* intermetallic ZrCr₄In₈ (#42): DFT-PBE total magnetic moment per atom 0.00 Bohr magnetons per atom
* Zn₃S₂Se (#156): B3LYP calculated minimum direct band gap 2.705 eV